Formula; Case; Functional; Remark; Result
gas-phase ligand exchange Cu(dmap)2 + AlCl3 → Cu(dmap)Cl + Al(dmap)Cl2; dmap: 1-dimethylamino-2-propoxide; transition-state theory with Eckart tunneling on PW6B95-D3(BJ)//ωB97X-D3(BJ); "not checked against measurements; in ωB97M-V at 300 °C it's limited by collisions, so only an upper bound; overstated, as the saddle lies below the reactants; the pair may be trapped as a complex"; "base-10 logarithm of the limiting high-pressure rate constant k∞ in cm³ molecule⁻¹ s⁻¹ at 100 °C -9.6; base-10 logarithm of the limiting high-pressure rate constant k∞ in cm³ molecule⁻¹ s⁻¹ at 200 °C -9.6; base-10 logarithm of the limiting high-pressure rate constant k∞ in cm³ molecule⁻¹ s⁻¹ at 300 °C -9.5; base-10 logarithm of the limiting high-pressure rate constant k∞ in cm³ molecule⁻¹ s⁻¹ at 400 °C -9.5"
the gas-phase ligand exchange HfH3(CH3O) + AlH3 → HfH4 + AlH2(CH3O); -; transition-state theory with Eckart tunneling on CCSD(T)//ωB97X-D3(BJ); "not checked against measurements; in ωB97M-V at 300 °C it's limited by the products' separation, so only an upper bound; overstated, as the saddle lies below the reactants; the pair may be trapped as a complex; its basis overbinds saddles with such heavy atoms, so the barrier is probably too low"; "base-10 logarithm of the limiting high-pressure rate constant k∞ in cm³ molecule⁻¹ s⁻¹ at 100 °C -22.5; base-10 logarithm of the limiting high-pressure rate constant k∞ in cm³ molecule⁻¹ s⁻¹ at 200 °C -19.7; base-10 logarithm of the limiting high-pressure rate constant k∞ in cm³ molecule⁻¹ s⁻¹ at 300 °C -17.8; base-10 logarithm of the limiting high-pressure rate constant k∞ in cm³ molecule⁻¹ s⁻¹ at 400 °C -16.5"
gas-phase reaction SnCl4 + CH3SH → Sn(CH3S)Cl3 + HCl; -; transition-state theory with Eckart tunneling on r2SCAN-D4//ωB97X-D3(BJ); the same calculation in ωB97M-V missed its lab check on rates; "base-10 logarithm of the limiting high-pressure rate constant k∞ in cm³ molecule⁻¹ s⁻¹ at 100 °C -18.2; base-10 logarithm of the limiting high-pressure rate constant k∞ in cm³ molecule⁻¹ s⁻¹ at 200 °C -17.3; base-10 logarithm of the limiting high-pressure rate constant k∞ in cm³ molecule⁻¹ s⁻¹ at 300 °C -16.7; base-10 logarithm of the limiting high-pressure rate constant k∞ in cm³ molecule⁻¹ s⁻¹ at 400 °C -16.2"
gas-phase silylation Ru(acac)2(CO)2 + SiH2Cl2 → Ru(SiHCl2)(acac)(CO)2 + Hacac; Hacac: acetylacetone (enol), acac: acetylacetonate; transition-state theory with Eckart tunneling on PBE0-D3(BJ)//ωB97X-D3(BJ); "not checked against measurements; part of the path wasn't followed, so the barrier may be higher"; "base-10 logarithm of the limiting high-pressure rate constant k∞ in cm³ molecule⁻¹ s⁻¹ at 100 °C -25.1; base-10 logarithm of the limiting high-pressure rate constant k∞ in cm³ molecule⁻¹ s⁻¹ at 200 °C -23.1; base-10 logarithm of the limiting high-pressure rate constant k∞ in cm³ molecule⁻¹ s⁻¹ at 300 °C -21.7; base-10 logarithm of the limiting high-pressure rate constant k∞ in cm³ molecule⁻¹ s⁻¹ at 400 °C -20.7"
gas-phase ligand-exchange reaction Sc(N(CH3)2)3 + Si2H6 → ScH(N(CH3)2)2 + CH3N(CH3)SiH2SiH3; -; transition-state theory with Eckart tunneling on r2SCAN-D4//ωB97X-D3(BJ); "not checked against measurements; overstated, as the saddle lies below the reactants"; "base-10 logarithm of the limiting high-pressure rate constant k∞ in cm³ molecule⁻¹ s⁻¹ at 100 °C -17.3; base-10 logarithm of the limiting high-pressure rate constant k∞ in cm³ molecule⁻¹ s⁻¹ at 200 °C -15.2; base-10 logarithm of the limiting high-pressure rate constant k∞ in cm³ molecule⁻¹ s⁻¹ at 300 °C -14.0; base-10 logarithm of the limiting high-pressure rate constant k∞ in cm³ molecule⁻¹ s⁻¹ at 400 °C -13.3"
gas-phase reaction BCl(OH)2 + H2O → B(OH)3 + HCl; -; transition-state theory with Eckart tunneling on ωB97M-V//ωB97X-D3(BJ); this method missed its lab check on rates; "base-10 logarithm of the limiting high-pressure rate constant k∞ in cm³ molecule⁻¹ s⁻¹ at 100 °C -20.2; base-10 logarithm of the limiting high-pressure rate constant k∞ in cm³ molecule⁻¹ s⁻¹ at 200 °C -18.7; base-10 logarithm of the limiting high-pressure rate constant k∞ in cm³ molecule⁻¹ s⁻¹ at 300 °C -17.7; base-10 logarithm of the limiting high-pressure rate constant k∞ in cm³ molecule⁻¹ s⁻¹ at 400 °C -16.9"
gas-phase oxidative addition Rh(EtCp) + H2O → RhH(EtCp)(OH); -; transition-state theory with Eckart tunneling on PW6B95-D3(BJ)//ωB97X-D3(BJ); "the same calculation in ωB97M-V missed its lab check on rates; needs a change of spin, so may be far slower; another path, which needs no crossing of spins, may set the rate; may be far slower at low pressure"; "singlet-channel log₁₀[k∞(100 °C)/(cm³ molecule⁻¹ s⁻¹)] -18.3; singlet-channel log₁₀[k∞(200 °C)/(cm³ molecule⁻¹ s⁻¹)] -17.5; singlet-channel log₁₀[k∞(300 °C)/(cm³ molecule⁻¹ s⁻¹)] -16.9; singlet-channel log₁₀[k∞(400 °C)/(cm³ molecule⁻¹ s⁻¹)] -16.4"
Ir(acac)(CO)2 + HBr → IrBr(CO)2 + Hacac (gas phase); Hacac: acetylacetone (enol), acac: acetylacetonate; transition-state theory with Eckart tunneling on PBE0-D3(BJ)//ωB97X-D3(BJ); the same calculation in ωB97M-V missed its lab check on rates; "base-10 logarithm of the limiting high-pressure rate constant k∞ in cm³ molecule⁻¹ s⁻¹ at 100 °C -21.5; base-10 logarithm of the limiting high-pressure rate constant k∞ in cm³ molecule⁻¹ s⁻¹ at 200 °C -19.8; base-10 logarithm of the limiting high-pressure rate constant k∞ in cm³ molecule⁻¹ s⁻¹ at 300 °C -18.7; base-10 logarithm of the limiting high-pressure rate constant k∞ in cm³ molecule⁻¹ s⁻¹ at 400 °C -17.9"
gas-phase abstraction from Nb(CH3)3Cl2 by atomic oxygen to form Nb(CH2)(CH3)2Cl2 and OH; -; transition-state theory with Eckart tunneling on PW6B95-D3(BJ)//ωB97X-D3(BJ); "not checked against measurements; the pair may be trapped as a complex"; "base-10 logarithm of the limiting high-pressure rate constant k∞ in cm³ molecule⁻¹ s⁻¹ at 100 °C -11.9; base-10 logarithm of the limiting high-pressure rate constant k∞ in cm³ molecule⁻¹ s⁻¹ at 200 °C -11.7; base-10 logarithm of the limiting high-pressure rate constant k∞ in cm³ molecule⁻¹ s⁻¹ at 300 °C -11.6; base-10 logarithm of the limiting high-pressure rate constant k∞ in cm³ molecule⁻¹ s⁻¹ at 400 °C -11.4"
the gas-phase protolysis SnHCl3 + H2 → SnH2Cl2 + HCl; -; transition-state theory with Eckart tunneling on CCSD(T)//ωB97X-D3(BJ); "the same calculation in ωB97M-V missed its lab check on rates; its basis overbinds saddles with such heavy atoms, so the barrier is probably too low"; "base-10 logarithm of the limiting high-pressure rate constant k∞ in cm³ molecule⁻¹ s⁻¹ at 100 °C -38.3; base-10 logarithm of the limiting high-pressure rate constant k∞ in cm³ molecule⁻¹ s⁻¹ at 200 °C -32.6; base-10 logarithm of the limiting high-pressure rate constant k∞ in cm³ molecule⁻¹ s⁻¹ at 300 °C -28.9; base-10 logarithm of the limiting high-pressure rate constant k∞ in cm³ molecule⁻¹ s⁻¹ at 400 °C -26.3"
gas-phase ligand exchange Mo((CH3)3CN)2Cl2 + Si2H6 → MoH((CH3)3CN)2Cl + SiH3SiH2Cl; -; transition-state theory with Eckart tunneling on PBE0-D3(BJ)//ωB97X-D3(BJ); not checked against measurements; "base-10 logarithm of the limiting high-pressure rate constant k∞ in cm³ molecule⁻¹ s⁻¹ at 100 °C -25.6; base-10 logarithm of the limiting high-pressure rate constant k∞ in cm³ molecule⁻¹ s⁻¹ at 200 °C -23.5; base-10 logarithm of the limiting high-pressure rate constant k∞ in cm³ molecule⁻¹ s⁻¹ at 300 °C -22.0; base-10 logarithm of the limiting high-pressure rate constant k∞ in cm³ molecule⁻¹ s⁻¹ at 400 °C -21.0"
the gas-phase protolysis GaF2I + HI → GaFI2 + HF; -; transition-state theory with Eckart tunneling on r2SCAN-D4//ωB97X-D3(BJ); "the same calculation in ωB97M-V missed its lab check on rates; overstated, as the saddle lies below the reactants"; "base-10 logarithm of the limiting high-pressure rate constant k∞ in cm³ molecule⁻¹ s⁻¹ at 100 °C -9.8; base-10 logarithm of the limiting high-pressure rate constant k∞ in cm³ molecule⁻¹ s⁻¹ at 200 °C -10.2; base-10 logarithm of the limiting high-pressure rate constant k∞ in cm³ molecule⁻¹ s⁻¹ at 300 °C -10.6; base-10 logarithm of the limiting high-pressure rate constant k∞ in cm³ molecule⁻¹ s⁻¹ at 400 °C -10.9"
gas-phase reaction SiH2ClCH3 + H2 → SiH3Cl + CH4; -; transition-state theory with Eckart tunneling on PBE0-D3(BJ)//ωB97X-D3(BJ); the same calculation in ωB97M-V missed its lab check on rates; "base-10 logarithm of the limiting high-pressure rate constant k∞ in cm³ molecule⁻¹ s⁻¹ at 100 °C -48.2; base-10 logarithm of the limiting high-pressure rate constant k∞ in cm³ molecule⁻¹ s⁻¹ at 200 °C -40.7; base-10 logarithm of the limiting high-pressure rate constant k∞ in cm³ molecule⁻¹ s⁻¹ at 300 °C -35.8; base-10 logarithm of the limiting high-pressure rate constant k∞ in cm³ molecule⁻¹ s⁻¹ at 400 °C -32.3"
reaction WH2(C5H5)2 + TiCl4 → WHCl(C5H5)2 + TiHCl3 in the gas phase; -; transition-state theory with Eckart tunneling on PBE0-D3(BJ)//ωB97X-D3(BJ); not checked against measurements; "base-10 logarithm of the limiting high-pressure rate constant k∞ in cm³ molecule⁻¹ s⁻¹ at 100 °C -26.6; base-10 logarithm of the limiting high-pressure rate constant k∞ in cm³ molecule⁻¹ s⁻¹ at 200 °C -24.3; base-10 logarithm of the limiting high-pressure rate constant k∞ in cm³ molecule⁻¹ s⁻¹ at 300 °C -22.7; base-10 logarithm of the limiting high-pressure rate constant k∞ in cm³ molecule⁻¹ s⁻¹ at 400 °C -21.6"
the gas-phase ligand exchange SiH(CH3)2(N(CH3)2) + Al(CH3)3 → Si(CH3)3(N(CH3)2) + AlH(CH3)2; -; transition-state theory with Eckart tunneling on ωB97M-V//ωB97X-D3(BJ); not checked against measurements; "base-10 logarithm of the limiting high-pressure rate constant k∞ in cm³ molecule⁻¹ s⁻¹ at 100 °C -27.4; base-10 logarithm of the limiting high-pressure rate constant k∞ in cm³ molecule⁻¹ s⁻¹ at 200 °C -25.2; base-10 logarithm of the limiting high-pressure rate constant k∞ in cm³ molecule⁻¹ s⁻¹ at 300 °C -23.8; base-10 logarithm of the limiting high-pressure rate constant k∞ in cm³ molecule⁻¹ s⁻¹ at 400 °C -22.7"
ligand redistribution MoO2I2(g) + SiCl4(g) → MoO2ClI(g) + SiCl3I(g); -; transition-state theory with Eckart tunneling on PBE0-D3(BJ)//ωB97X-D3(BJ); not checked against measurements; "base-10 logarithm of the limiting high-pressure rate constant k∞ in cm³ molecule⁻¹ s⁻¹ at 100 °C -32.2; base-10 logarithm of the limiting high-pressure rate constant k∞ in cm³ molecule⁻¹ s⁻¹ at 200 °C -28.6; base-10 logarithm of the limiting high-pressure rate constant k∞ in cm³ molecule⁻¹ s⁻¹ at 300 °C -26.2; base-10 logarithm of the limiting high-pressure rate constant k∞ in cm³ molecule⁻¹ s⁻¹ at 400 °C -24.5"
the gas-phase ligand exchange HfCl4 + GeH4 → HfHCl3 + GeH3Cl; -; transition-state theory with Eckart tunneling on PBE0-D3(BJ)//ωB97X-D3(BJ); not checked against measurements; "base-10 logarithm of the limiting high-pressure rate constant k∞ in cm³ molecule⁻¹ s⁻¹ at 100 °C -32.4; base-10 logarithm of the limiting high-pressure rate constant k∞ in cm³ molecule⁻¹ s⁻¹ at 200 °C -28.3; base-10 logarithm of the limiting high-pressure rate constant k∞ in cm³ molecule⁻¹ s⁻¹ at 300 °C -25.6; base-10 logarithm of the limiting high-pressure rate constant k∞ in cm³ molecule⁻¹ s⁻¹ at 400 °C -23.6"
gas-phase abstraction Cu(P(CH3)3)(acac) + Cl → Cu(P(CH2)(CH3)2)(acac) + HCl; acac: acetylacetonate; transition-state theory with Eckart tunneling on r2SCAN-D4//ωB97X-D3(BJ); "not checked against measurements; overstated, as the saddle lies below the reactants; the pair may be trapped as a complex"; "base-10 logarithm of the limiting high-pressure rate constant k∞ in cm³ molecule⁻¹ s⁻¹ at 100 °C -9.4; base-10 logarithm of the limiting high-pressure rate constant k∞ in cm³ molecule⁻¹ s⁻¹ at 200 °C -9.3; base-10 logarithm of the limiting high-pressure rate constant k∞ in cm³ molecule⁻¹ s⁻¹ at 300 °C -9.3; base-10 logarithm of the limiting high-pressure rate constant k∞ in cm³ molecule⁻¹ s⁻¹ at 400 °C -9.3"
gas-phase protolytic ligand exchange between IrF6 and (CH3)2NNH2 forming Ir(CH3N(CH3)NH)F5 and HF; -; transition-state theory with Eckart tunneling on r2SCAN-D4//ωB97X-D3(BJ); "the same calculation in ωB97M-V missed its lab check on rates; in ωB97M-V at 300 °C it's limited by collisions, so only an upper bound; needs a change of spin, so may be far slower; overstated, as the saddle lies below the reactants; strong spin-orbit coupling is left out"; "decadic logarithm of the limiting high-pressure rate constant k∞ in cm³ molecule⁻¹ s⁻¹ at 100 °C on the quartet potential energy surface -9.5; decadic logarithm of the limiting high-pressure rate constant k∞ in cm³ molecule⁻¹ s⁻¹ at 200 °C on the quartet potential energy surface -9.5; decadic logarithm of the limiting high-pressure rate constant k∞ in cm³ molecule⁻¹ s⁻¹ at 300 °C on the quartet potential energy surface -9.6; decadic logarithm of the limiting high-pressure rate constant k∞ in cm³ molecule⁻¹ s⁻¹ at 400 °C on the quartet potential energy surface -9.9"
ligand redistribution WOCl4(g) + Ga(CH3)3(g) → WO(CH3)Cl3(g) + Ga(CH3)2Cl(g); -; transition-state theory with Eckart tunneling on PBE0-D3(BJ)//ωB97X-D3(BJ); "not checked against measurements; one step's saddle wasn't found in DFT; overstated, as the saddle lies below the reactants"; "base-10 logarithm of the limiting high-pressure rate constant k∞ in cm³ molecule⁻¹ s⁻¹ at 100 °C -15.9; base-10 logarithm of the limiting high-pressure rate constant k∞ in cm³ molecule⁻¹ s⁻¹ at 200 °C -15.8; base-10 logarithm of the limiting high-pressure rate constant k∞ in cm³ molecule⁻¹ s⁻¹ at 300 °C -15.7; base-10 logarithm of the limiting high-pressure rate constant k∞ in cm³ molecule⁻¹ s⁻¹ at 400 °C -15.5"
gas-phase reaction Sn(CH3)3I + HI → Sn(CH3)2I2 + CH4; -; transition-state theory with Eckart tunneling on ωB97M-V//ωB97X-D3(BJ); this method missed its lab check on rates; "base-10 logarithm of the limiting high-pressure rate constant k∞ in cm³ molecule⁻¹ s⁻¹ at 100 °C -25.9; base-10 logarithm of the limiting high-pressure rate constant k∞ in cm³ molecule⁻¹ s⁻¹ at 200 °C -23.4; base-10 logarithm of the limiting high-pressure rate constant k∞ in cm³ molecule⁻¹ s⁻¹ at 300 °C -21.7; base-10 logarithm of the limiting high-pressure rate constant k∞ in cm³ molecule⁻¹ s⁻¹ at 400 °C -20.5"
gas-phase reaction BBr2I + HI → BBrI2 + HBr; -; transition-state theory with Eckart tunneling on ωB97M-V//ωB97X-D3(BJ); this method missed its lab check on rates; "base-10 logarithm of the limiting high-pressure rate constant k∞ in cm³ molecule⁻¹ s⁻¹ at 100 °C -26.8; base-10 logarithm of the limiting high-pressure rate constant k∞ in cm³ molecule⁻¹ s⁻¹ at 200 °C -24.0; base-10 logarithm of the limiting high-pressure rate constant k∞ in cm³ molecule⁻¹ s⁻¹ at 300 °C -22.0; base-10 logarithm of the limiting high-pressure rate constant k∞ in cm³ molecule⁻¹ s⁻¹ at 400 °C -20.7"
ligand redistribution HfHF3(g) + SiH4(g) → HfH2F2(g) + SiH3F(g); -; transition-state theory with Eckart tunneling on PW6B95-D3(BJ)//ωB97X-D3(BJ); not checked against measurements; "base-10 logarithm of the limiting high-pressure rate constant k∞ in cm³ molecule⁻¹ s⁻¹ at 100 °C -26.3; base-10 logarithm of the limiting high-pressure rate constant k∞ in cm³ molecule⁻¹ s⁻¹ at 200 °C -23.5; base-10 logarithm of the limiting high-pressure rate constant k∞ in cm³ molecule⁻¹ s⁻¹ at 300 °C -21.7; base-10 logarithm of the limiting high-pressure rate constant k∞ in cm³ molecule⁻¹ s⁻¹ at 400 °C -20.4"
formation of NiH(SiCl3)Cl2 from NiCl2 and SiHCl3 by gas-phase oxidative addition; -; transition-state theory with Eckart tunneling on ωB97M-V//ωB97X-D3(BJ); "this method missed its lab check on rates; in ωB97M-V at 300 °C it's limited by the product's own Gibbs energy, so only an upper bound; a species has a lower, rearranged form; a species has a lower isomer; part of the path wasn't followed, so the barrier may be higher; needs a change of spin, so may be far slower; a far lower saddle may exist; may be far slower at low pressure; a species is a high-lying quintet, not what would really form"; "log10 k (k in cm³ molecule⁻¹ s⁻¹, 100 °C, triplet path, high-pressure limit) -61.1; log10 k (k in cm³ molecule⁻¹ s⁻¹, 200 °C, triplet path, high-pressure limit) -50.7; log10 k (k in cm³ molecule⁻¹ s⁻¹, 300 °C, triplet path, high-pressure limit) -43.8; log10 k (k in cm³ molecule⁻¹ s⁻¹, 400 °C, triplet path, high-pressure limit) -39.0"
formation of PtHCl2F(CO)2 from PtCl2(CO)2 and HF by gas-phase oxidative addition; -; transition-state theory with Eckart tunneling on PBE0-D3(BJ)//ωB97X-D3(BJ); "the same calculation in ωB97M-V missed its lab check on rates; a far lower saddle may exist; may be far slower at low pressure"; "base-10 logarithm of the limiting high-pressure rate constant k∞ in cm³ molecule⁻¹ s⁻¹ at 100 °C -53.9; base-10 logarithm of the limiting high-pressure rate constant k∞ in cm³ molecule⁻¹ s⁻¹ at 200 °C -45.3; base-10 logarithm of the limiting high-pressure rate constant k∞ in cm³ molecule⁻¹ s⁻¹ at 300 °C -39.5; base-10 logarithm of the limiting high-pressure rate constant k∞ in cm³ molecule⁻¹ s⁻¹ at 400 °C -35.5"
the gas-phase abstraction Nb((CH3)3CN)(N(CH3)2)3 + OH → Nb(CH3C(CH2)(CH3)N)(N(CH3)2)3 + H2O; -; transition-state theory with Eckart tunneling on PBE0-D3(BJ)//ωB97X-D3(BJ); "not checked against measurements; overstated, as the saddle lies below the reactants; the pair may be trapped as a complex"; "base-10 logarithm of the limiting high-pressure rate constant k∞ in cm³ molecule⁻¹ s⁻¹ at 100 °C -10.3; base-10 logarithm of the limiting high-pressure rate constant k∞ in cm³ molecule⁻¹ s⁻¹ at 200 °C -10.8; base-10 logarithm of the limiting high-pressure rate constant k∞ in cm³ molecule⁻¹ s⁻¹ at 300 °C -11.2; base-10 logarithm of the limiting high-pressure rate constant k∞ in cm³ molecule⁻¹ s⁻¹ at 400 °C -11.4"
ligand redistribution PtCl2(CO)2(g) + Al(C2H5)3(g) → Pt(C2H5)Cl(CO)2(g) + Al(C2H5)2Cl(g); -; transition-state theory with Eckart tunneling on PBE0-D3(BJ)//ωB97X-D3(BJ); "not checked against measurements; overstated, as the saddle lies below the reactants"; "base-10 logarithm of the limiting high-pressure rate constant k∞ in cm³ molecule⁻¹ s⁻¹ at 100 °C -15.2; base-10 logarithm of the limiting high-pressure rate constant k∞ in cm³ molecule⁻¹ s⁻¹ at 200 °C -15.5; base-10 logarithm of the limiting high-pressure rate constant k∞ in cm³ molecule⁻¹ s⁻¹ at 300 °C -15.6; base-10 logarithm of the limiting high-pressure rate constant k∞ in cm³ molecule⁻¹ s⁻¹ at 400 °C -15.6"
gas-phase abstraction reaction Ru(C4H6)(PhEt) + Br → Ru(cyclo[C(CHCH3)CHCHCHCHCH])(CH2CHCHCH2) + HBr; PhEt: ethylbenzene; transition-state theory with Eckart tunneling on PW6B95-D3(BJ)//ωB97X-D3(BJ); "not checked against measurements; the pair may be trapped as a complex"; "base-10 logarithm of the limiting high-pressure rate constant k∞ in cm³ molecule⁻¹ s⁻¹ at 100 °C -9.6; base-10 logarithm of the limiting high-pressure rate constant k∞ in cm³ molecule⁻¹ s⁻¹ at 200 °C -9.8; base-10 logarithm of the limiting high-pressure rate constant k∞ in cm³ molecule⁻¹ s⁻¹ at 300 °C -10.0; base-10 logarithm of the limiting high-pressure rate constant k∞ in cm³ molecule⁻¹ s⁻¹ at 400 °C -10.2"
gas-phase reaction Ta(NH2)I4 + NH3 → Ta(NH2)2I3 + HI; -; transition-state theory with Eckart tunneling on r2SCAN-D4//ωB97X-D3(BJ); the same calculation in ωB97M-V missed its lab check on rates; "base-10 logarithm of the limiting high-pressure rate constant k∞ in cm³ molecule⁻¹ s⁻¹ at 100 °C -14.8; base-10 logarithm of the limiting high-pressure rate constant k∞ in cm³ molecule⁻¹ s⁻¹ at 200 °C -14.6; base-10 logarithm of the limiting high-pressure rate constant k∞ in cm³ molecule⁻¹ s⁻¹ at 300 °C -14.4; base-10 logarithm of the limiting high-pressure rate constant k∞ in cm³ molecule⁻¹ s⁻¹ at 400 °C -14.2"
gas-phase reaction Ti(CH3)Cl3 + HI → TiCl3I + CH4; -; transition-state theory with Eckart tunneling on CCSD(T)//ωB97X-D3(BJ); "the same calculation in ωB97M-V missed its lab check on rates; its basis overbinds saddles with such heavy atoms, so the barrier is probably too low"; "base-10 logarithm of the limiting high-pressure rate constant k∞ in cm³ molecule⁻¹ s⁻¹ at 100 °C -22.5; base-10 logarithm of the limiting high-pressure rate constant k∞ in cm³ molecule⁻¹ s⁻¹ at 200 °C -20.6; base-10 logarithm of the limiting high-pressure rate constant k∞ in cm³ molecule⁻¹ s⁻¹ at 300 °C -19.4; base-10 logarithm of the limiting high-pressure rate constant k∞ in cm³ molecule⁻¹ s⁻¹ at 400 °C -18.5"
ligand redistribution SiH2I2(g) + SiCl(CH3)3(g) → SiH2ClI(g) + SiI(CH3)3(g); -; transition-state theory with Eckart tunneling on PW6B95-D3(BJ)//ωB97X-D3(BJ); not checked against measurements; "base-10 logarithm of the limiting high-pressure rate constant k∞ in cm³ molecule⁻¹ s⁻¹ at 100 °C -37.3; base-10 logarithm of the limiting high-pressure rate constant k∞ in cm³ molecule⁻¹ s⁻¹ at 200 °C -32.6; base-10 logarithm of the limiting high-pressure rate constant k∞ in cm³ molecule⁻¹ s⁻¹ at 300 °C -29.5; base-10 logarithm of the limiting high-pressure rate constant k∞ in cm³ molecule⁻¹ s⁻¹ at 400 °C -27.3"
ligand redistribution RuH(O)F3(g) + SiH4(g) → RuH2(O)F2(g) + SiH3F(g); -; transition-state theory with Eckart tunneling on PW6B95-D3(BJ)//ωB97X-D3(BJ); "not checked against measurements; a species has a lower, rearranged form"; "base-10 logarithm of the limiting high-pressure rate constant k∞ in cm³ molecule⁻¹ s⁻¹ at 100 °C -20.5; base-10 logarithm of the limiting high-pressure rate constant k∞ in cm³ molecule⁻¹ s⁻¹ at 200 °C -19.0; base-10 logarithm of the limiting high-pressure rate constant k∞ in cm³ molecule⁻¹ s⁻¹ at 300 °C -18.0; base-10 logarithm of the limiting high-pressure rate constant k∞ in cm³ molecule⁻¹ s⁻¹ at 400 °C -17.3"